Calculated properties

YSc2In2N5(110) in I4mm, tetragonal, 4.7 Å thick film
functional: revTPSS
valence band maximum below the vacuum level: 3.70 eV

AlGaAs2(010) in Cm, monoclinic, 9.9 Å thick film
functional: AM05
valence band maximum below the vacuum level: 5.14 eV

rhombohedral Bi(11-20), 6.8 Å thick film
functional: DFT-LDA
valence band maximum below the vacuum level: 4.52 eV

PtSe2, sheet
functional: r2SCAN meta-GGA
valence band maximum below the vacuum level: 6.03 eV

LuN(001) in Fm-3m, cubic, 9.4 Å thick film
functional: TPSS
valence band maximum below the vacuum level: 3.16 eV

Ga2Al3Sb5 in C2, (100) surface, 19.4 Å film
functional: GGA-PBE
valence band maximum below the vacuum level: 4.57 eV

1T-HfSe2, isolated sheet, 1L
functional: DFT-LDA
valence band maximum below the vacuum level: 5.58 eV

Ga2Al2P3As(11-20) in R3m, rhombohedral, 5.9 Å thick film
functional: DFT-LDA
valence band maximum below the vacuum level: 5.61 eV